r²SCAN predicts that an O atom (bonded to 3 In and 1 Ga; 3.79 Å from the defect) (the lower in shift of 2 such) at interstitial H (charge +1; as a hydroxyl; nearest metals In at 2.5 Å, In at 2.6 Å, In at 2.8 Å, Ga at 2.8 Å and In at 3.1 Å) in amorphous In-Ga oxide (In:Ga = 2:1) (remark: not checked against measurements; a learned potential made the glass; without the cell's charged background, about 0.2 eV higher per unit of positive charge; with the core hole its sign may differ) has an initial-state ΔBE(O 1s) vs. the O mean in the defect-free film of -0.63 eV and an initial-state O 1s core-level binding energy shift relative to the same atom in the defect-free structure of 0.11 eV. r²SCAN predicts that an O atom (bonded to 3 In; to 2 In and 1 Ga without the defect; 3.46 Å from the defect) at an O vacancy (charge +2; the missing O was bonded to 1 In and 2 Ga; nearest metals Ga at 1.9 Å, Ga at 2.1 Å, In at 2.1 Å, In at 3.3 Å and Ga at 3.5 Å) in amorphous oxide with a metal composition of In:Ga:Zn = 3:2:1 (remark: not checked against measurements; a learned potential made the glass; includes a lasting rearrangement of the glass; without the cell's charged background, about 0.2 eV higher per unit of positive charge; with the core hole its sign may differ) has an initial-state ΔBE(O 1s) vs. the O mean in the defect-free film of -0.16 eV and an initial-state O 1s core-level binding energy shift relative to the same atom in the defect-free structure of 0.76 eV. r²SCAN gives an O atom (bonded to 1 In and 2 Ga; 2.75 Å from the defect) at an O vacancy holding two H (charge +2; as one H on metal and a hydroxyl; the missing O was bonded to 2 Ga; nearest metals Ga at 1.8 Å, Ga at 2.0 Å, Ga at 2.7 Å, In at 3.3 Å and In at 3.5 Å) in amorphous oxide of In and Ga in the atomic ratio 1:2 (remark: not checked against measurements; a learned potential made the glass; without the cell's charged background, about 0.2 eV higher per unit of positive charge; with the core hole its sign may differ) an initial-state ΔBE(O 1s) vs. the O mean in the defect-free film of 0.25 eV and an initial-state O 1s core-level binding energy shift relative to the same atom in the defect-free structure of 0.19 eV. r²SCAN gives an O atom (of a hydroxyl; neighbours Zn at 2.04 Å (which has 4 O), Zn at 2.05 Å (4 O), Zn at 2.12 Å (4 O); H at 0.979 Å; 0.98 Å from the defect) at interstitial H (charge +1; as a hydroxyl; nearest metals Zn at 2.3 Å, Zn at 2.4 Å, Ga at 2.5 Å, Zn at 2.5 Å and Zn at 2.5 Å) in amorphous Ga-Zn oxide (Ga:Zn = 1:2) (remark: not checked against measurements; a learned potential made the glass; without the cell's charged background, about 0.2 eV higher per unit of positive charge; with the core hole its sign may differ) an initial-state ΔBE(O 1s) vs. the O mean in the defect-free film of 1.13 eV and an initial-state O 1s core-level binding energy shift relative to the same atom in the defect-free structure of 1.86 eV. r²SCAN predicts that an O atom (neighbours Ga at 1.89 Å (which has 5 O), In at 2.15 Å (5 O), In at 2.16 Å (6 O); 2.78 Å from the defect) at interstitial H (charge -1; as H on metal; nearest metals Zn at 1.9 Å, In at 1.9 Å, Zn at 2.1 Å, Zn at 2.2 Å and In at 3.4 Å) in amorphous In-Ga-Zn oxide (In:Ga:Zn = 2:1:3) (remark: not checked against measurements; a learned potential made the glass; usually not the lowest form at this charge; includes a lasting rearrangement of the glass; without the cell's charged background, about 0.2 eV higher per unit of positive charge; with the core hole its sign may differ) has an initial-state ΔBE(O 1s) vs. the O mean in the defect-free film of -0.45 eV and an initial-state O 1s core-level binding energy shift relative to the same atom in the defect-free structure of -0.50 eV. r²SCAN gives an O atom (neighbours Ga at 1.87 Å (which has 3 O), Ga at 1.89 Å (4 O), Zn at 2.05 Å (4 O); 2.21 Å from the defect) at an O vacancy holding one H (charge -1; as H on metal; the missing O was bonded to 1 In, 1 Ga and 1 Zn; nearest metals Zn at 1.7 Å, In at 2.0 Å, Ga at 2.6 Å, Ga at 3.4 Å and Ga at 3.6 Å) in InGaZnO<sub>4</sub> (amorphous, quench rate = 3 K/ps) (remark: not checked against measurements; a learned potential made the glass; metals trap two of the electrons, and in HSE06 such forms are almost never as stable as charge +1; without the cell's charged background, about 0.2 eV higher per unit of positive charge; with the core hole its sign may differ) an initial-state ΔBE(O 1s) vs. the O mean in the defect-free film of -0.15 eV and an initial-state O 1s core-level binding energy shift relative to the same atom in the defect-free structure of -0.62 eV. r²SCAN predicts that an O atom (bonded to 1 Ga and 2 Zn; to 1 In, 1 Ga and 1 Zn without the defect; 3.29 Å from the defect) at interstitial H (charge -1; as a hydroxyl; nearest metals Zn at 2.4 Å, In at 2.5 Å, Zn at 2.7 Å, In at 2.9 Å and In at 3.0 Å) in amorphous oxide with a metal composition of In:Ga:Zn = 2:1:2 (remark: not checked against measurements; a learned potential made the glass; it may ionize in a larger cell; metals trap two of the electrons, and in HSE06 such forms are almost never as stable as charge +1; without the cell's charged background, about 0.2 eV higher per unit of positive charge; with the core hole its sign may differ) has an initial-state ΔBE(O 1s) vs. the O mean in the defect-free film of -0.20 eV and an initial-state O 1s core-level binding energy shift relative to the same atom in the defect-free structure of -0.33 eV. r²SCAN predicts that an O atom (bonded to 1 In and 3 Zn; to 2 In and 2 Zn without the defect; 3.86 Å from the defect) at interstitial H (charge -1; as a hydroxyl; nearest metals Zn at 2.4 Å, Zn at 2.9 Å, In at 2.9 Å, Zn at 2.9 Å and In at 3.0 Å) in amorphous oxide of In and Zn in the atomic ratio 1:3 (remark: not checked against measurements; a learned potential made the glass; it may ionize in a larger cell; metals trap two of the electrons, and in HSE06 such forms are almost never as stable as charge +1; includes a lasting rearrangement of the glass; without the cell's charged background, about 0.2 eV higher per unit of positive charge; with the core hole its sign may differ) has an initial-state ΔBE(O 1s) vs. the O mean in the defect-free film of -0.60 eV and an initial-state O 1s core-level binding energy shift relative to the same atom in the defect-free structure of -0.77 eV. r²SCAN gives an O atom (bonded to 3 Ga; 3.50 Å from the defect) at an O vacancy (charge +2; the missing O was bonded to 3 Ga; nearest metals Ga at 1.8 Å, Ga at 2.1 Å, Ga at 2.4 Å, Ga at 2.8 Å and Ga at 3.3 Å) in amorphous Ga2O3 (remark: not checked against measurements; a learned potential made the glass; the structure isn't a minimum in HSE06; includes a lasting rearrangement of the glass; without the cell's charged background, about 0.2 eV higher per unit of positive charge; with the core hole its sign may differ) an initial-state ΔBE(O 1s) vs. the O mean in the defect-free film of 0.02 eV and an initial-state O 1s core-level binding energy shift relative to the same atom in the defect-free structure of 0.02 eV. r²SCAN gives an O atom (bonded to 3 In and 1 Zn; 3.86 Å from the defect) at interstitial H (charge -1; as a hydroxyl; nearest metals In at 2.4 Å, Zn at 2.5 Å, Zn at 2.5 Å, In at 2.6 Å and Zn at 3.4 Å) in amorphous oxide of In and Zn in the atomic ratio 1:2 (remark: not checked against measurements; a learned potential made the glass; it may ionize in a larger cell; metals trap two of the electrons, and in HSE06 such forms are almost never as stable as charge +1; without the cell's charged background, about 0.2 eV higher per unit of positive charge; with the core hole its sign may differ) an initial-state ΔBE(O 1s) vs. the O mean in the defect-free film of -0.23 eV and an initial-state O 1s core-level binding energy shift relative to the same atom in the defect-free structure of -0.05 eV. r²SCAN gives an O atom (bonded to 1 In and 2 Ga; 2.70 Å from the defect) at an O vacancy holding one H (charge +1; as H on metal; the missing O was bonded to 3 In; nearest metals In at 1.9 Å, In at 2.1 Å, In at 2.3 Å, In at 3.1 Å and Ga at 3.3 Å) in amorphous oxide with a metal composition of In:Ga:Zn = 2:1:1 (remark: not checked against measurements; a learned potential made the glass; without the cell's charged background, about 0.2 eV higher per unit of positive charge; with the core hole its sign may differ) an initial-state ΔBE(O 1s) vs. the O mean in the defect-free film of 0.20 eV and an initial-state O 1s core-level binding energy shift relative to the same atom in the defect-free structure of 0.21 eV. r²SCAN gives an O atom (bonded to 4 In; 3.91 Å from the defect) at interstitial H (charge +1; as a hydroxyl; nearest metals In at 2.5 Å, In at 2.6 Å, In at 2.7 Å, In at 2.8 Å and Zn at 2.9 Å) in amorphous oxide of In and Zn in the atomic ratio 5:1 (remark: not checked against measurements; a learned potential made the glass; without the cell's charged background, about 0.2 eV higher per unit of positive charge; with the core hole its sign may differ) an initial-state ΔBE(O 1s) vs. the O mean in the defect-free film of -0.12 eV and an initial-state O 1s core-level binding energy shift relative to the same atom in the defect-free structure of -0.05 eV.